Computed values

β-silicon carbide, N_C–V_Si pair, 3C polytype, charge 0, spin 3/2, about C3v symmetry, nucleus: Si with 4 C at 1.88 to 1.89 Å, 4.6 Å from the atom with the most spin, mean of 3 alike; DFT-HSE06 (remark: a state with opposed spins is lower; not HSE06's ground state); spin density integrated over the atom's Voronoi cell: 0.007 electrons; site-projected net spin of s character (PAW sphere): 0.001 electrons; p-orbital spin population in the atom's PAW sphere: 0.003 electrons; d-orbital spin population in the atom's PAW sphere: 0.001 electrons
diamond cubic silicon, B_Si–Ga_Si pair, charge -1, spin 1/2, about C3v symmetry, nucleus: Si with 4 Si at 2.36 to 2.37 Å, 6.08 Å from the atom with the most spin, mean of 3 alike; PBEsol on HSE06 geometries (remark: probably depends on the cell's size); spin density integrated over the atom's Voronoi cell: 0.017 electrons
quartz (silicon dioxide) in P3₂21, P_Si–V_O pair, charge 0, spin 1/2, about C1 symmetry, nucleus: P with 3 O at 1.60 to 1.64 Å, part of the defect, 2.62 Å from the atom with the most spin; DD-PBE0 on HSE06 geometries; spin density integrated over the atom's Voronoi cell: 0.283 electrons
monoclinic hafnium dioxide, Mn_Hf, charge +1, spin 2, about C1 symmetry, nucleus: Hf with 7 O at 2.04 to 2.22 Å, 3.1 Å from the atom with the most spin; r²SCAN on HSE06 geometries (remark: the ground state is unsure); spin density integrated over the atom's Voronoi cell: 0.003 electrons
diamond-cubic Ge in Fd-3m, vacancy of Ge next to a vacancy of Ge, at the measured lattice, charge -2, spin 1, about C2h symmetry, nucleus: Ge with 4 Ge at 2.45 to 2.52 Å, 2.52 Å from the atom with the most spin, mean of 4 alike; r²SCAN on HSE06 geometries (remark: the ground state is unsure; probably depends on the cell's size); spin density integrated over the atom's Voronoi cell: 0.041 electrons